| Compound | Space group | Case | Theory | Remark | Work function [eV] | observed |
|---|---|---|---|---|---|---|
| Ti2Nb(001) | I4/mmm | 17.5 Å film | HSE06 | - | 3.33 | - |
| Ba2Ca3Ag2(110) | C2/m | 8.4 Å film | optB86b-vdW | - | 2.76 | - |
| SrCaZn2Sn2(11-20) | P3m1 | 7.0 Å film | HSE06 | - | 3.74 | - |
| FePt2 | - | (10-10)-oriented slab, about 13 Å thick | SOGGA | - | 5.14 | - |
| MoCr | - | (010)-oriented slab, about 11 Å thick ({110} on the underlying cubic axes), with Ta for the outermost Cr | LDA | - | 5.22 | - |
| LuHCl | - | 2D slab | r2SCAN+rVV10 | - | 3.14 | - |
| Y2Pd6Sb3(10-10) | P-62m | 13.1 Å film | optB86b-vdW | doubtful: the cells may differ in a second way, such as a distortion that only some of them made, so their differences needn't come from the stated change | 4.08 | - |
| V2O3(001) | C2/m | 12.9 Å film | PBEsol | doubtful | 3.85 | V2O3 (R-3c): work function 4.9 eV (photoemission spectroscopy) |
| CaZnSn(10-10) | P6_3mc | 16.0 Å film | HSE06 | - | 4.16 | - |
| Sc3CoIn3Ge2(10-10) | P-62m | 18.2 Å film | LDA | - | 3.91 | - |
| ordered ScTe0.5S0.5(11-20) | R3m | 3.8 Å film | r²SCAN | - | 3.66 | - |
| Ag4Zn5Al | P4/mmm | (101) surface, 11.0 Å film | PBEsol | - | 4.33 | - |
| CoGa2Al6(001) | Immm | 18.7 Å film | TM | - | 4.42 | - |
| V2Se | P4/nmm | 2D slab, 1 layer | rVV10 | - | 4.17 | - |
| Mg4ZnSn3(110) | P4/mmm | 6.8 Å film | r²SCAN | - | 3.95 | - |
| TiTaW2 | F-43m | (110) surface, 9.0 Å film | AM05 | - | 4.22 | - |